First-principles data

compound  case  theory  remark  ΔE_des of the etch product [eV]
surface-fluorinated monoclinic ZrO₂(-111) (F coverage: 18.0 atoms/nm²)  reaction Zr(acnac)* + 3 F* → Zr vacancy + ZrF3(acnac)(g) (acnac = 4-iminopent-2-en-2-olate) at a top Zr atom (originally bonded to 6 F; already out on the surface, 6.4 Å from its lattice site), surface: rebuilt, cell area: 1.33 nm²  ωB97M-V//r2SCAN+rVV10  not checked against measurements; includes a rearrangement of the surface; the surface has many rebuilt forms, and lower ones may exist; the surface is metastable, as it has a lower form  3.43